Calculated properties

Compound  Case  Theory  Mo 3d5/2 XPS peak position on a Fermi-referenced binding-energy scale calibrated with one measured line [eV]  ΔBE(Mo 3d5/2) vs. the substrate peak [eV]  Mo 3d5/2 BE shift from the substrate line (initial-state part only) [eV]  Mo 3d5/2 core-level shift from the substrate line (final-state part only) [eV]
pristine Mo(110)  surface Mo atom (bonded to 10 Mo, and to C of the adsorbate; level with the adsorbate-free surface's top heavy atom) beside intact adsorbed CO, areal coverage of 0.89 per square nanometer  r2SCAN ΔSCF on r2SCAN+rVV10 geometries  227.78  -0.11  -0.08  -0.03